HSE06 hybrid DFT gives the vacancy-gallium pair (Vac_In–Ga_Zn) in InGaZnO4 (space group P2/m, no. 10) (Ga and Zn ordered in rows, charge -1, spin 1/2, on the In site with 6 O at a mean 2.19 Å, about Cs symmetry, nucleus: In with 6 O at 2.10 to 2.27 Å, 2.22 Å from the atom with the most spin, mean of 2 alike) an e²Qq/h of ¹¹⁵In of 154 MHz, an asymmetry parameter of the electric-field-gradient (EFG) tensor of 0.54, a spin-up minus spin-down electron count in the atom's Voronoi cell of -0.005 electrons, an atomic s spin population ρs (PAW sphere) of -0.003 electrons and a p contribution to the site's PAW-sphere spin magnetisation of -0.005 electrons.

r²SCAN on HSE06 geometries predicts that a manganese-for-indium substitution (Mn_In) in bixbyite In2O3 (space group Ia-3, no. 206) (charge 0, spin 2, on the In site with 6 O at a mean 2.19 Å, about C2 symmetry, nucleus: In with 6 O at 2.14 to 2.20 Å, 3.39 Å from the atom with the most spin, mean of 2 alike) has an e²Qq/h of ¹¹⁵In of 146 MHz and a spin-up minus spin-down electron count in the atom's Voronoi cell of 0.003 electrons.